Computed values

Bi2GeTeSe3 [R3m] by r²SCAN+rVV10 => energy of formation -0.3 eV per atom
Cd3K2BH4 [P3] by r²SCAN+rVV10 => net moment 0.0 μB per atom